Ta on Zr's site beside an adatom of H in free-standing monolayer 1T-ZrS2 / rev-vdW-DF2 (remark: not checked against measurements) / complex binding energy (neutral pair from neutral constituents, isolated defects minus complex) -0.03 eV